Calculated properties

Ca3VN3 (space group Cmcm, orthorhombic), tin substituting for vanadium (Sn_V), 1 in 4 by TM -> net spin magnetic moment per cell 1 Bohr magnetons, maximum site-projected spin moment 0.102 Bohr magnetons
NaMnGe2O6 (space group C2/c), N substituting for O (4-fold site), 4.17% N by BLYP -> net spin magnetic moment per cell 15 Bohr magnetons, maximum site-projected spin moment 3.606 Bohr magnetons
CaMgGe (space group P31m, trigonal), neutral vacancy on the germanium sublattice (V_Ge) (next to 3 Ca and 6 Mg), 27-atom cell by SCAN+rVV10 (remark: doubtful) -> net spin magnetic moment per cell 0.222 Bohr magnetons, maximum site-projected spin moment 0.019 Bohr magnetons
chalcopyrite CuBS2, titanium substituting for copper (Ti_Cu), 25% Ti by SCAN+rVV10 -> net spin magnetic moment per cell 2.94 Bohr magnetons, maximum site-projected spin moment 1.733 Bohr magnetons
Ta2NbVN4 (space group P-6m2, hexagonal), boron substituting for nitrogen (B_N) (next to 3 Ta and 3 V), 1 in 16 by r2SCAN+rVV10 (remark: doubtful: the moment doesn't fit the electron count, so bands are partly filled on this k-mesh) -> net spin magnetic moment per cell 0.620 Bohr magnetons, maximum site-projected spin moment 0.099 Bohr magnetons
tantalum(IV) sulfide (space group R-3m, rhombohedral), ruthenium substituting for tantalum (Ru_Ta), 25% Ru by HSE -> net spin magnetic moment per cell 0.508 Bohr magnetons, maximum site-projected spin moment 1.367 Bohr magnetons
Si2C3 (space group Cm, monoclinic), neutral vacancy on the silicon sublattice (V_Si) (site 4 of 4), 50-atom cell by rVV10 -> net spin magnetic moment per cell 0.000 Bohr magnetons, maximum site-projected spin moment 0.000 Bohr magnetons
La4Ti3O12 (space group R-3, rhombohedral), iron substituting for titanium (Fe_Ti) (site 2 of 2), 1 in 6 by r²SCAN -> net spin magnetic moment per cell 4 Bohr magnetons, maximum site-projected spin moment 3.312 Bohr magnetons
NaAcFeH6 (space group P3m1), neutral Ac vacancy, 54-atom cell by revTPSS -> net spin magnetic moment per cell 3 Bohr magnetons, maximum site-projected spin moment 0.962 Bohr magnetons
wadsleyite (magnesium orthosilicate) (space group Imma, orthorhombic), molybdenum substituting for magnesium (Mo_Mg) (site 2 of 3), 1 in 16 by r2SCAN+rVV10 -> net spin magnetic moment per cell 2 Bohr magnetons
Rb2LiAlH6 (space group Fm-3m, cubic), barium substituting for rubidium (Ba_Rb), 1 in 8 by B1WC (remark: doubtful) -> net spin magnetic moment per cell 0.500 Bohr magnetons, maximum site-projected spin moment 0.023 Bohr magnetons
Zr3CrSe6 (space group R-3), Bi substituting for Zr (site 2 of 2), 1 in 9 by HSE -> net spin magnetic moment per cell 13.52 Bohr magnetons, maximum site-projected spin moment 4.005 Bohr magnetons
PbSe2 (space group I4/mcm), Mn substituting for Pb, 1 in 8 by mBJ -> net spin magnetic moment per cell 5 Bohr magnetons, maximum site-projected spin moment 4.320 Bohr magnetons
Ti3MoCo2Si3 (space group Amm2), Mn substituting for Ti (site 2 of 2), 1 in 12 by GGA-PBEsol (remark: doubtful) -> net spin magnetic moment per cell 1.659 Bohr magnetons
Rb2LiRhH6 (space group P-3m1, trigonal), neutral vacancy on the rhodium sublattice (V_Rh), 60-atom cell by r²SCAN -> net spin magnetic moment per cell 3 Bohr magnetons, maximum site-projected spin moment 0.342 Bohr magnetons
pyrope garnet Mg3Al2Si3O12, neutral aluminum antisite on the silicon site (Al_Si), 80-atom cell by PBEsol+D3(BJ) -> net spin magnetic moment per cell 1 Bohr magnetons, maximum site-projected spin moment 0.092 Bohr magnetons
CsKAgSb (space group P21/m, monoclinic), silicon substituting for antimony (Si_Sb), 1 in 8 by r²SCAN -> net spin magnetic moment per cell 1 Bohr magnetons, maximum site-projected spin moment 0.262 Bohr magnetons
InGa3Se2S2 (space group P-3m1, trigonal), germanium substituting for gallium (Ge_Ga) (next to 1 Ga and 3 Se), 1 in 18 by rVV10 (remark: doubtful) -> net spin magnetic moment per cell 0.249 Bohr magnetons, maximum site-projected spin moment 0.031 Bohr magnetons
MgCdZn2O4 (space group I-42m, tetragonal), neutral vacancy on the cadmium sublattice (V_Cd), 32-atom cell by M08-SO -> net spin magnetic moment per cell 2 Bohr magnetons, maximum site-projected spin moment 0.437 Bohr magnetons
Zn7SSe6 (space group Imm2, orthorhombic), neutral vacancy on the zinc sublattice (V_Zn) (site 3 of 4), 28-atom cell by GGA-PBEsol (remark: doubtful) -> net spin magnetic moment per cell 0.249 Bohr magnetons, maximum site-projected spin moment 0.069 Bohr magnetons
SnSi10C (space group Pm, monoclinic), neutral vacancy on the silicon sublattice (V_Si) (site 7 of 10), 48-atom cell by HSE (remark: doubtful: the moment doesn't fit the electron count, so bands are partly filled on this k-mesh) -> net spin magnetic moment per cell 0.500 Bohr magnetons, maximum site-projected spin moment 0.099 Bohr magnetons
RbInBiH (space group R3m, rhombohedral), neutral vacancy on the bismuth sublattice (V_Bi), 32-atom cell by optB86b-vdW (remark: doubtful: the moment doesn't fit the electron count, so bands are partly filled on this k-mesh) -> net spin magnetic moment per cell 0.550 Bohr magnetons, maximum site-projected spin moment 0.043 Bohr magnetons
In3Ga5P6As2 (space group R3m), neutral In vacancy (site 2 of 3), 48-atom cell by r²SCAN (remark: doubtful) -> net spin magnetic moment per cell 1 Bohr magnetons
ScTeI (space group P3m1, trigonal), neutral tellurium antisite on the iodine site (Te_I), 27-atom cell by r2SCAN+rVV10 (remark: doubtful) -> net spin magnetic moment per cell 0.103 Bohr magnetons, maximum site-projected spin moment 0.016 Bohr magnetons
BaRhBiO6 (space group P312, trigonal), neutral vacancy on the oxygen sublattice (V_O), 27-atom cell by r2SCAN+rVV10 -> net spin magnetic moment per cell 4 Bohr magnetons, maximum site-projected spin moment 0.855 Bohr magnetons
ordered Mg0.4Cd0.6Se (space group I-4m2, tetragonal), bismuth substituting for selenium (Bi_Se) (site 1 of 3), 1 in 25 by GGA-PBEsol -> net spin magnetic moment per cell 1 Bohr magnetons, maximum site-projected spin moment 0.249 Bohr magnetons
CaMgF4 (space group C2/c, monoclinic), neutral vacancy on the calcium sublattice (V_Ca), 24-atom cell by WC -> net spin magnetic moment per cell 2 Bohr magnetons, maximum site-projected spin moment 0.478 Bohr magnetons
calcium pyroniobate (space group C2/m, monoclinic), bismuth substituting for calcium (Bi_Ca), 1 in 6 by r²SCAN -> net spin magnetic moment per cell 1 Bohr magnetons
MnPdNi4 (space group F-43m, cubic), neutral nitrogen in an interstitial position (N_i), 24-atom cell by r²SCAN (remark: doubtful) -> net spin magnetic moment per cell 24.43 Bohr magnetons
BaMnCO3F2 (space group P63/m, hexagonal), neutral vacancy on the barium sublattice (V_Ba), 48-atom cell by PBE0 -> net spin magnetic moment per cell 28 Bohr magnetons
CsNaHgTe2 (space group C2/m, monoclinic), neutral vacancy on the sodium sublattice (V_Na), 30-atom cell by r²SCAN -> net spin magnetic moment per cell 1 Bohr magnetons, maximum site-projected spin moment 0.131 Bohr magnetons
CuTi2O5 (space group C2/c, monoclinic), neutral interstitial titanium (Ti_i), 32-atom cell by DFT-LDA -> net spin magnetic moment per cell 0.000 Bohr magnetons, maximum site-projected spin moment 0.000 Bohr magnetons